Calculated properties

compound & symmetry & case & method & enthalpy of formation [eV per atom] & measured \\
\hline
Ba$_2$IrO$_4$ & I4/mmm & - & r2SCAN+rVV10 & -2.19 & - \\
In$_7$RhAs$_8$S$_{32}$ & I-4 & - & r2SCAN+rVV10 & -0.27 & - \\
AlB2-type HfB2 & P6/mmm & no spin & r²SCAN & -1.07 & HfB2 (P6/mmm): formation enthalpy = -336.1 kJ/mol (298 K) \\
NaBa2O & Cmme & - & r²SCAN & -1.43 & - \\
Sc$_4$O$_5$ & I4/m & - & r²SCAN & -3.48 & - \\
Ca$_3$Ni$_4$Ge$_4$N$_3$ & I4/mmm & - & r²SCAN & -0.64 & - \\
Ni$_6$SiB$_2$ & Immm & - & GGA-PBEsol & -0.42 & - \\
La3YO & Pm-3m & - & r2SCAN+rVV10 & -1.25 & - \\
Pa$_5$Sc$_3$ & P4/mmm & - & r²SCAN & 0.07 & - \\
Hf$_2$TiNbO & P4/mmm & nonmagnetic calculation & r²SCAN & -1.08 & - \\
Sr$_2$PtCu & P2$_1$/m & - & r²SCAN & -0.54 & - \\
yttrium pyrogermanate & P4$_1$2$_1$2 & - & r²SCAN & -2.83 & - \\